First-principles data

With PBEsol + Landauer transport, we obtain for B at the (221)[1-10] Σ9 STGB of bcc Mo (interstitially segregated, 3.36 solute atoms per square nanometre) (remark: the same calculation in r2SCAN missed its lab check on pure metals' clean boundaries; the solute changed the boundary's structure; may not be converged) an additional specific resistance due to the solute of 0.155 fΩ m², a Sharvin-corrected specific resistance of 1.00 fΩ m², a 1 − T̄ (T̄ = mean electron transmission probability) of 55.4 % and a G/A (Landauer) of 0.5532 ×10¹⁵ S/m².
With LAK + Landauer transport, we obtain for Sc solute at the (10-12)[1-210] STGB in hcp Ru (solute in place of Ru, solute density per area 2.92 nm⁻²) (remark: the same calculation in r2SCAN missed its lab check on pure metals' clean boundaries; may not be converged) an additional specific resistance due to the solute of 0.038 fΩ m², a Sharvin-corrected specific resistance of 0.588 fΩ m², a 1 − T̄ (T̄ = mean electron transmission probability) of 50.6 % and a G/A (Landauer) of 0.8615 ×10¹⁵ S/m².